Simulation summary

## K3P(0001)/OsAs2(001) junction
r2SCAN+rVV10 results
work of separation: 0.84 J/m^2
shortest nearest-neighbour distance across the interface: 3.20 angstrom
interfacial dipole: -2.94 eV

## Sn(100) on HfO2(111) (baddeleyite structure)
r2SCAN+rVV10 with HSE06 band edges results
electron Schottky barrier: 1.63 eV

## interface between Mo3Ga and GaN(10-10)
r2SCAN with HSE06 band edges results
remark: this method failed its lab check
electron Schottky barrier: 0.78 eV
hole Schottky barrier: 2.37 eV

## Ti3AlC(100)/AgAlO2(10-10) junction
r2SCAN+rVV10 results
remark: this method failed a lab check: work of separation
work of separation: 2.57 J/m^2

## Pt2Si(101)/Ga2Te5(100) junction
r2SCAN+rVV10 results
shortest nearest-neighbour distance across the interface: 2.53 angstrom
interfacial dipole: -0.48 eV

## IrO2(101)/MoSe2(0001) junction
r2SCAN+rVV10 results
shortest nearest-neighbour distance across the interface: 2.70 angstrom
interfacial dipole: 0.75 eV

## Ag(110) contact on GaAs(110) with As replaced by Te at the interface, 2.2×10¹⁴ atoms/cm²
r2SCAN meta-GGA results
remark: a lone dopant may differ; an idealized interface; this method failed its lab check on Si and Ge
electron Schottky barrier height: 0.58 eV
p-type Schottky barrier height: 0.38 eV

## interface between Pt3Si and CdSe(000-1)
r2SCAN with HSE06 band edges results
remark: this method failed its lab check
electron Schottky barrier: 0.31 eV
hole Schottky barrier: 1.10 eV

## cubic GeTe(111)/rhombohedral MoS2(0001) heterojunction
r2SCAN+rVV10 with HSE06 band edges results
hole barrier from the film into the substrate: 1.11 eV
electron barrier from the substrate into the film: -0.02 eV

## SrTiO3(110) (distorted by relaxation)/IrO2(100) junction
r2SCAN+rVV10 results
remark: an idealized interface; this method failed its lab check
frozen-ion inverse interfacial capacitance: 2.7 m²/F
EOT increase with ions held fixed: 0.9 angstrom

## InI(010)/Ca3PN(100) junction
r2SCAN+rVV10 results
work of separation: 0.96 J/m^2
shortest nearest-neighbour distance across the interface: 2.15 angstrom
interfacial dipole: 1.29 eV

## P6/mmm NbAu2(10-10) on P-1 CaGe2O5(010)
r2SCAN+rVV10 with HSE06 band edges results
remark: this method failed a lab check: a barrier's change between two metals on one substrate
electron Schottky barrier: 1.07 eV
hole Schottky barrier: 3.60 eV

## Sb in place of As or P at the interface of In0.5Al0.5As on InP(001), 1.43×10¹⁴ per cm²
r2SCAN meta-GGA results
energy at the P site in bulk InP relative to the main interface site: 0.02 eV
energy change on moving the dopant from the main interface site to the P site in the sixth atomic layer on the InP side: 0.02 eV
E(P site, 4th atomic layer of InP) − E(main interface site): 0.02 eV
energy at the P site in the second atomic layer of InP relative to the main interface site: 0.00 eV
impurity energy on the As sublattice in the first atomic plane of In0.5Al0.5As, referenced to the principal interfacial site: 0.04 eV
energy at the As site in bulk In0.5Al0.5As relative to the main interface site: 0.06 eV

## interface between ReSi and Si(111), with Al segregated at the interface
r2SCAN meta-GGA results
interface energy E_int: 0.75 J/m^2

## R-3m GeSb2Te4(0001) on Fm-3m MgS(100)
r2SCAN+rVV10 results
work of separation: 0.32 J/m^2
shortest nearest-neighbour distance across the interface: 3.30 angstrom
interfacial dipole: -0.08 eV

## YAg(110)/FeRh(110) junction
r2SCAN+rVV10 results
work of separation: 3.16 J/m^2
shortest nearest-neighbour distance across the interface: 2.57 angstrom
interfacial contact potential: -1.47 eV

## TiO2(101) (I4_1/amd)/CaF2(111) heterojunction
r2SCAN+rVV10 with HSE06 band edges results
hole barrier from the film into the substrate: 2.43 eV
electron barrier from the substrate into the film: -3.47 eV

## largely disordered Pb3Ir/a-Al2O3 gate stack, with 4.5 interfacial O atoms per nm²
r2SCAN meta-GGA results
remark: a learned potential made the glass; this method failed its lab check
effective work function of the metal on the dielectric: 4.563 eV

## MgGeP2(110)/CdSiAs2(110) junction
r2SCAN+rVV10 results
work of separation: 1.72 J/m^2
smallest atom-to-atom distance between the two slabs: 2.26 angstrom
interfacial dipole: -0.09 eV

## WC(11-20) on top of BiTaO4(010)
r2SCAN+rVV10 with HSE06 band edges results
remark: this method failed a lab check: a barrier's change between two metals on one substrate
electron Schottky barrier: 1.24 eV
hole Schottky barrier: 2.98 eV

## NiSi(010)/Si(001) interface with N substituted for Si, 1.69×10¹⁴ atoms/cm²
r2SCAN meta-GGA results
remark: another sort of site lies lower; a nearly equal site gives another shift; a lone dopant may differ; an idealized interface; this method failed its lab check
energy difference ΔE for Si-site substitution in bulk-like Si, measured from the main interface site: 1.93 eV
E(interstitial in Si interior) − E(main interface site): 1.72 eV
energy change on moving the dopant from the main interface site to the Si lattice site in the seventh atomic layer on the Si side: 1.90 eV
substitutional impurity energy in the third atomic plane of silicon, referenced to the principal interface site: 1.42 eV
relative energy E_rel on a lattice site in the 1st atomic plane of Si (main interface site taken as zero): 0.02 eV
E(interstitial at interface) − E(main interface site): -0.34 eV

## ScS(100)/SrRuO3(101) junction
r2SCAN+rVV10 results
work of separation: 3.94 J/m^2
shortest nearest-neighbour distance across the interface: 1.96 angstrom
interfacial contact potential: -1.89 eV

## Pm-3m BaMoO3(111) on Pnma SrCO3(100)
r2SCAN+rVV10 results
remark: this method failed a lab check: work of separation
work of separation: 0.92 J/m^2

## β-Al1.25In0.25Ga0.5O3–β-(Al0.25Ga0.75)2O3 heterointerface, strained to β-Al1.25In0.25Ga0.5O3 (001)
a dielectric-dependent hybrid + spin-orbit coupling results
electron barrier from the first layer into the second layer: -0.273 eV
computed bandgap of the first layer: 5.997 eV
computed bandgap of the second layer: 5.545 eV